Simulation summary

We ran DFT (r2SCAN) on Cr3Nb4N7 (R-3m, no. 166) (at 6 GPa) and found that its lattice constant a is 3.023 Å, its lattice constant c is 52.44 Å, its density is 7.511 g/cm³, its mean distance to the nearest neighbour is 2.137 Å and its mean distance from the Cr site to its 6 nearest neighbours is 2.101 Å.
We ran r2SCAN+rVV10 on Ca2WO4 (I4/mmm, no. 139) (remark: doubtful: it includes the strain energy of another functional's geometry) and found that its energy of formation is -2.71 eV per atom.
When Ca2HfNbSe6 (P4/mmm, no. 123) (on the lattice of Sr2HfNbSe6) is calculated with DFT (r2SCAN), the reflectance at 589 nm is 44.37 %, the refractive index at 589 nm is 2.652, the extinction coefficient at 589 nm is 2.394, the refractive index at 193 nm is 1.897 and the extinction coefficient at 193 nm is 1.351.
We ran GAM on LuOH (R-3m, no. 166) and found that its volume is 12.5 Å³ per atom.